DFT results

Formula, Space group, Functional, Remark, Result
α-magnesium diphosphate, P2_1/c, r²SCAN, -, formation energy per atom -2.77 eV atom⁻¹
"GeO2 doped to 10^16 cm⁻³ with gallium, grown at 1100 °C in 10^0 bar of hydrogen with the anion chemical potential a fraction 1 of the way from the anion-poor to the anion-rich limit, and subsequently annealed at 1000 °C", -, r²SCAN, "hydrogen from H2 or its compound with the anion, whichever gives it the lower chemical potential; an upper limit", compensating charge density (log10 of the value in cm⁻³) 12